Computed values

Crystal, Case, Functional, Remark, Energy relative to the polar Pca21 phase [meV per formula unit]
HfO2 in the orthorhombic Pbcn structure with 9.38% Sc and 9.38% V substitution on the cation sublattice, "cell and ions relaxed to zero stress, single Hf26Sc3V3O64 SQS cell", r2SCAN, not checked against measurements, -12.2
Si/Ti co-doped tetragonal HfO2 (P42/nmc) with 6.25% Si and 6.25% Ti on the cation sites, "cell and ions relaxed to zero stress, single Hf28Si2Ti2O64 SQS cell", r2SCAN, "the same calculation in r2SCAN+rVV10 missed its lab check; the polar phase is strongly distorted; the tetragonal cell is distorted, and is tetragonal only on average", -20.8
antipolar Pbca Hf0.5Zr0.5O2 co-doped with 3.12% Sc on the cation sublattice and 1.56% F on the anion sublattice, "cell and ions relaxed to zero stress, single Zr16Hf15ScO63F SQS cell", LDA, not checked against measurements, -14.6
antipolar orthorhombic Pbca ZrO2 with a potassium cation fraction of 6.25% and a compensating oxygen-vacancy concentration of 4.69% of O sites, "cell and ions relaxed to zero stress, single Zr30K2O61 SQS cell", r2SCAN, not checked against measurements; a more distorted form of the stress-free polar phase is lower, -20.8
non-polar orthorhombic (Pbcn) HfO2 with Mg on 3.12% of the cation sites and Ta on 6.25% of the cation sites, "stress-free, one quasi-random Hf29Ta2MgO64 cell", r2SCAN, not checked against measurements, 7.2
monoclinic (P21/c) ZrO2 with Y on 3.12% of the cation sites and Cl on 1.56% of the anion sites, "stress-free, one quasi-random Zr31YO63Cl cell", LDA, not checked against measurements, -43.4
Pr-doped monoclinic Hf0.5Zr0.5O2 (P21/c) with Pr on 6.25% of cation sites and charge-compensating vacancies on 1.56% of O sites, "cell and ions relaxed to zero stress, single Hf15Zr15Pr2O63 SQS cell", r2SCAN+rVV10, not checked against measurements, -14.3
"Hf0.5Zr0.5O2 in the antipolar Pbca structure, dual-substituted on the cation sublattice with 6.25% Ba and 6.25% W", "cell and ions relaxed to zero stress, single Hf14Zr14Ba2W2O64 SQS cell", LDA, not checked against measurements, -12.4
"Hf0.5Zr0.5O2 in the antipolar Pbca structure, dual-substituted on the cation sublattice with 3.12% Ge and 3.12% Ce", "cell and ions relaxed to zero stress, single Hf15Zr15GeCeO64 SQS cell", r2SCAN, not checked against measurements, 6.2
antipolar orthorhombic (Pbca) Hf0.5Zr0.5O2 with Ba on 6.25% of the cation sites and Nb on 12.5% of the cation sites, "stress-free, one quasi-random Hf13Zr13Nb4Ba2O64 cell", HSE06 on r2SCAN+rVV10 geometries, not checked against measurements, -14.2
"tetragonal (P42/nmc) HfO2 with La on 12.5% of the cation sites and compensating vacancies on 3.12% of the O sites, with the dopants filling adjacent cation planes in turn, normal to the polar phase's a axis", "stress-free, Hf28La4O62 cell", PBEsol, "the same calculation in r2SCAN+rVV10 missed its lab check; the tetragonal cell is distorted, and is tetragonal only on average", -33.4
antipolar orthorhombic (Pbca) HfO2 with Y on 12.5% of the cation sites and Mo on 6.25% of the cation sites, "stress-free, one quasi-random Hf26Y4Mo2O64 cell", HSE06 on r2SCAN+rVV10 geometries, not checked against measurements, 2.1